With SevenNet-0+D3(BJ) (machine-learned potential), we obtain for LaBi<sub>2</sub>Sc<sub>3</sub>O<sub>9</sub> (Cm, #8) a highest zone-centre vibration of the computed cell of 607.8 cm⁻¹.

With PET-OMat-S (machine-learned potential), we obtain for AgNi<sub>2</sub>Pd<sub>2</sub>Sn (Imm2, #44) a highest zone-centre vibration of the computed cell of 311.5 cm⁻¹.

With rev-vdW-DF2, we obtain for Sn<sub>2</sub>SiGeO<sub>6</sub> (C2/m, #12) a highest zone-centre vibration of the computed cell of 694.0 cm⁻¹.

With DFT-LDA, we obtain for Si<sub>3</sub>Ge<sub>5</sub> (Amm2, #38) a highest zone-centre vibration of the computed cell of 420.8 cm⁻¹ and an energy of mixing from Si and Ge in the I4/mmm structure of 18.02 meV/atom.

Calculations on SrMgCuF<sub>8</sub> (Cm, #8) with SevenNet-l3i5 (machine-learned potential) yield a highest zone-centre vibration of the computed cell of 508.4 cm⁻¹.

With PET-OMat-S (machine-learned potential), we obtain for Zr<sub>3</sub>Ti<sub>3</sub>Ir<sub>2</sub> (R32, #155) a highest zone-centre vibration of the computed cell of 300.2 cm⁻¹.

Calculations on Mg<sub>2</sub>Co<sub>4</sub>As<sub>3</sub>P (Amm2, #38) with MACE-MPA-0 (machine-learned potential) yield a highest zone-centre vibration of the computed cell of 350.1 cm⁻¹ and an energy of mixing from MgCo2P2 and MgCo2As2 in the I4/mmm structure of 2.940 meV/atom.

Calculations on TiCu<sub>5</sub>Ag<sub>3</sub> (Imm2, #44) with EAM (force field) yield a highest zone-centre vibration of the computed cell of 245.4 cm⁻¹.

Calculations on Sn<sub>3</sub>Pb (I-42d, #122) with PET-MAD-S 1.6 (machine-learned potential) yield a highest zone-centre vibration of the computed cell of 129.1 cm⁻¹ and an energy of mixing from Sn and Pb in the I41/amd structure of 6.734 meV/atom.

Calculations on SnCd<sub>2</sub>HgS<sub>4</sub> (I-4, #82) with PET-OMAD-S (machine-learned potential) yield a highest zone-centre vibration of the computed cell of 277.8 cm⁻¹.

With GGA-PBEsol, we obtain for CsRbNb<sub>2</sub>N<sub>4</sub> (F-43m, #216) a highest zone-centre vibration of the computed cell of 1082 cm⁻¹, a shear modulus (Hill average) of 25.56 GPa, a Young's modulus (Hill average) of 70.70 GPa, an elastic constant C11 of 123.3 GPa, an elastic constant C12 of 89.66 GPa and an elastic constant C44 of 33.82 GPa.

Calculations on BeZn<sub>3</sub>S<sub>4</sub> (P-43m, #215) with r²SCAN yield a highest zone-centre vibration of the computed cell of 495.5 cm⁻¹, a Poisson's ratio (Hill average) of 0.285, a longitudinal speed of sound in a polycrystal of 6.080 km/s, a transverse speed of sound in a polycrystal of 3.333 km/s and an elastic Debye temperature of 421.4 K.

With PET-OMat-S (machine-learned potential), we obtain for Ti<sub>4</sub>Cu<sub>3</sub>Ag<sub>3</sub> (Amm2, #38) (remark: not the ground state) a highest zone-centre vibration of the computed cell of 232.7 cm⁻¹.

Calculations on rhombohedral KO<sub>3</sub>I (R3m, #160) with r²SCAN yield a highest zone-centre vibration of the computed cell of 798.0 cm⁻¹.

Calculations on EuZn<sub>2</sub>SiGe (Cmcm, #63) with PET-OMat-S (machine-learned potential) yield a highest zone-centre vibration of the computed cell of 334.2 cm⁻¹ and an energy of mixing from EuZn2Si2 and EuZn2Ge2 in the I4/mmm structure of 2.790 meV/atom.

With GGA-PBEsol, we obtain for La<sub>5</sub>YC<sub>3</sub>Se<sub>3</sub> (Cm, #8) a highest zone-centre vibration of the computed cell of 395.3 cm⁻¹.

With SevenNet-l3i5+D3(BJ) (machine-learned potential), we obtain for zinc-blende MgTe a highest zone-centre vibration of the computed cell of 252.1 cm⁻¹.

With PET-OMAD-S (machine-learned potential), we obtain for RbNaZnS<sub>2</sub> (C2/c, #15) a highest zone-centre vibration of the computed cell of 323.5 cm⁻¹.

With GGA-PBEsol, we obtain for Mg4ZnHg3F8 (R-3m) a highest zone-centre vibration of the computed cell of 507.8 cm⁻¹.

With MACE-MPA-0 (machine-learned potential), we obtain for Ba<sub>2</sub>SrPbO<sub>5</sub> (P-42m, #111) a highest zone-centre vibration of the computed cell of 561.8 cm⁻¹.

Calculations on TiSiO4 (P63mc) with rigid-ion Morse (force field) yield a highest zone-centre vibration of the computed cell of 1058 cm⁻¹.

Calculations on MgZn<sub>2</sub>SnSe<sub>4</sub> (I-42m, #121) with r²SCAN yield a highest zone-centre vibration of the computed cell of 293.3 cm⁻¹.

Calculations on ZrCoNi<sub>5</sub>Si<sub>6</sub> (Cmm2, #35) with MACE-MPA-0 (machine-learned potential) yield a highest zone-centre vibration of the computed cell of 439.5 cm⁻¹ and an energy of mixing from ZrCo6Si6 and ZrNi6Si6 in the P6/mmm structure of -4.538 meV/atom.

With DFT-LDA, we obtain for Ti<sub>2</sub>GeO<sub>6</sub> (C222, #21) a highest zone-centre vibration of the computed cell of 1022 cm⁻¹.

Calculations on Ag<sub>2</sub>Pt<sub>2</sub>AlGa (Pm, #6) with SevenNet-l3i5 (machine-learned potential) yield a highest zone-centre vibration of the computed cell of 328.2 cm⁻¹.

With PET-OMat-S (machine-learned potential), we obtain for Ca<sub>3</sub>Ag<sub>2</sub>AuPSb<sub>2</sub> (Amm2, #38) a highest zone-centre vibration of the computed cell of 244.5 cm⁻¹.

With MACE-MPA-0 (machine-learned potential), we obtain for La<sub>4</sub>Al<sub>3</sub>GaO<sub>12</sub> (P-1, #2) a highest zone-centre vibration of the computed cell of 702.2 cm⁻¹.

Calculations on Bi<sub>3</sub>AsSe<sub>3</sub>O<sub>4</sub> (Amm2, #38) with SevenNet-l3i5 (machine-learned potential) yield a highest zone-centre vibration of the computed cell of 453.3 cm⁻¹.

Calculations on Ta<sub>3</sub>Co<sub>8</sub>Sn (R3m, #160) with PET-OMat-S (machine-learned potential) yield a highest zone-centre vibration of the computed cell of 365.3 cm⁻¹.

With rev-vdW-DF2, we obtain for TiSnPtSe6 (P312) a highest zone-centre vibration of the computed cell of 224.2 cm⁻¹.

Calculations on La<sub>6</sub>Ru<sub>6</sub>ZnCd<sub>2</sub> (Immm, #71) with PET-OMat-S (machine-learned potential) yield a highest zone-centre vibration of the computed cell of 169.9 cm⁻¹ and an energy of mixing from La2Ru2Zn and La2Ru2Cd in the Immm structure of 4.859 meV/atom.

With SevenNet-0 (machine-learned potential), we obtain for CaPb<sub>3</sub>Ge<sub>2</sub>O<sub>8</sub> (C2, #5) a highest zone-centre vibration of the computed cell of 713.9 cm⁻¹.